Compound; System; Theory; Remark; Segregation energy from a substitutional site in bulk NiSi (negative if bound) [eV]
MnP-type NiSi with Cl substituted on Si sites at the (101) twin boundary; substituting on the most open Si site, one solute atom per 1.01 nm²; DFT (r2SCAN); not checked against measurements; -0.63